Computed values

Task: estimate the HSE06 result for Ca at the Ga position adjacent to Cd at the Ga position in wurtzite gallium mononitride (charge +1, spin 3/2, about C1 symmetry, nucleus: Ca with 4 N at 2.19 to 2.26 Å, part of the defect, 2.26 Å from the atom with the most spin) (remark: a state with opposed spins is lower; the ground state is unsure; the isotropic part lacks core polarization).
Answer: principal ⁴³Ca hyperfine coupling smallest in magnitude -5.15 MHz, Ca-43 hyperfine principal value with the intermediate modulus -7.83 MHz and ⁴³Ca hyperfine tensor eigenvalue of largest absolute value -12.5 MHz

Q: What does HSE06 give for Ca at the Y position adjacent to F at the O position in cubic yttrium(III) oxide (charge -1, spin 1/2, on the Y site with 6 O at a mean 2.28 Å, about C1 symmetry, nucleus: Ca with 5 O at 2.27 to 2.38 Å and 1 F at 2.30 Å, part of the defect, 4.24 Å from the atom with the most spin) (remark: the isotropic part lacks core polarization)?
A: The principal ⁴³Ca hyperfine coupling smallest in magnitude is -1.78 MHz, the Ca-43 hyperfine principal value with the intermediate modulus is -1.80 MHz and the ⁴³Ca hyperfine tensor eigenvalue of largest absolute value is -2.06 MHz.

Q: What does HSE06 give for Ca at the Hf position adjacent to S at the O position in m-hafnium dioxide (charge +1, spin 1/2, on the O site with 3 Hf at a mean 2.08 Å, about C1 symmetry, nucleus: Ca with 6 O at 2.15 to 2.42 Å and 1 S at 2.68 Å, part of the defect, 2.68 Å from the atom with the most spin) (remark: this charge is never the stable one; the isotropic part lacks core polarization)?
A: The principal ⁴³Ca hyperfine coupling smallest in magnitude is 0.64 MHz, the Ca-43 hyperfine principal value with the intermediate modulus is 0.74 MHz and the ⁴³Ca hyperfine tensor eigenvalue of largest absolute value is -2.18 MHz.